Simulation summary

Q: What does r2SCAN+D4 give for AgI in P63/mmc?
A: The m_e* is 0.20 m0.
In experiments on AgI (phase not stated), the electron mass is 0.53 m_e (weighted average over directions).

Q: What does GGA-PBEsol give for LaCrF6 in R-3 (remark: the magnetic order is undecided)?
A: The magnetic moment is 0.00 Bohr magnetons per atom.

Task: estimate the r2SCAN+rVV10 result for Ti5AlC3H in R3m.
Answer: magnetic moment 0.00 Bohr magnetons per atom

Task: estimate the GGA-PBEsol result for Cr2IrB2 in P4/mbm.
Answer: max. atomic moment 1.14 Bohr magnetons, net magnetization 0.00 T, magnitude of the spin polarization at the Fermi level 0.0 % and E(lowest non-FM order) − E(FM) -37 meV per magnetic atom